Calculated properties

formula & symmetry & case & theory & remark & result \\
\hline
tetragonal YFeNiSi2 (100) & I-4m2 & film thickness 3.8 Å & RPBE & doubtful & N(E) within ~0.2 eV of EF 0.859 states/eV per atom \\
hexagonal TaInS2 (11-20) & P-6m2 & film thickness 4.9 Å & DFT-PBE & - & N(E) within ~0.2 eV of EF 0.464 states/eV per atom \\
monoclinic AuIn2Sb2 (001) & P2/c & film thickness 11.4 Å & PBE+D3(BJ) & - & N(E) within ~0.2 eV of EF 0.332 states/eV per atom \\
monoclinic Al2Cu (100) & C2/m & film thickness 20.1 Å & PBEsol+D3 & - & N(E) within ~0.2 eV of EF 0.336 states/eV per atom \\
WMoSi4 & - & (010)-oriented film, thickness ≈ 8 Å, indexed as {001} in the underlying tetragonal cell, Al substituted for the outermost Si & PW91 & doubtful & N(E) within ~0.2 eV of EF 0.749 states/eV per atom \\
orthorhombic Pb2Si (010) & Imm2 & film thickness 6.9 Å & DFT-PBE & doubtful: the cells may differ in a second way, such as a distortion that only some of them made, so their differences needn't come from the stated change & N(E) within ~0.2 eV of EF 0.390 states/eV per atom \\
tetragonal Na2SeO & P4/mmm & - & DFT-PBE & - & N(E) within ~0.2 eV of EF 0.703 states/eV per atom; mean magnitude of the group velocity on the Fermi surface 4.129 10⁵ m/s \\
rhombohedral PdPtSTe & R3m & atomically thin sheet, number of layers: 2 & rev-vdW-DF2 & - & N(E) within ~0.2 eV of EF 0.554 states/eV per atom \\
hexagonal Mg10CdPb (10-10) & P-62m & film thickness 14.3 Å & DFT-PBEsol & doubtful & N(E) within ~0.2 eV of EF 0.412 states/eV per atom \\
tetragonal WSi2 & I4/mmm & - & r2SCAN+SOC & - & N(E) within ~0.2 eV of EF 0.069 states/eV per atom \\
TiSi & - & (100)-oriented film, t ≈ 10 Å, outermost Si atoms replaced with Al & vdW-DF2 & - & N(E) within ~0.2 eV of EF 0.707 states/eV per atom \\
tetragonal Pt3In5Ga (100) & I-4m2 & film thickness 6.8 Å & AM05 & - & N(E) within ~0.2 eV of EF 0.463 states/eV per atom \\